1. ZnNiBa₄ in P4/mmm, No. 123: PBEsol formation energy 0.0 eV/atom
2. AlB2AsPSb in Cm: LDA (remark: doubtful: it includes the strain energy of another functional's geometry) formation energy 0.0 eV/atom